Calculated properties

crystal, symmetry, case, method, remark, result
Ni7Rh, Fm-3m, ε_biax = -2.4% in the (001) plane, v2-sregTM, -, magnetic moment per atom 0.7 μ_B/atom
CaO3Pt, Cmcm, +2.25% shear deformation between [100] and [010], PBEsol, doubtful, reciprocal of the direction-averaged inverse hole effective mass 1.980 m0